Computed values

We ran DFT (PBEsol) on Sr$_2$YAlAg$_2$Se$_6$ [Cm] (remark: without LO-TO splitting) and found that its maximum zone-center phonon frequency (no LO-TO splitting) is 272 cm⁻¹.
We ran DFT (r2SCAN) on BaSrAsI [R3m] (remark: without LO-TO splitting) and found that its maximum zone-center phonon frequency (no LO-TO splitting) is 148 cm⁻¹.
When Hf2GaSb3 [P-4m2] (at 1.5 GPa) is calculated with PET-MAD-S 1.6 (machine-learned potential) (remark: without LO-TO splitting), the maximum zone-center phonon frequency (no LO-TO splitting) is 190 cm⁻¹.
When K$_2$CaHfS$_4$ [P2/m] is calculated with vdW-DF2 (remark: without LO-TO splitting), the maximum zone-center phonon frequency (no LO-TO splitting) is 298 cm⁻¹.